{"compound": "VS(11-20) slab", "space_group": "No. 187", "system": "6.2 Å film", "method": "PBEsol", "average nearest-neighbour interatomic distance [Å]": 2.314, "film thickness t from the outermost nuclear positions [Å]": 5.062, "shortest interatomic contact [Å]": 2.287}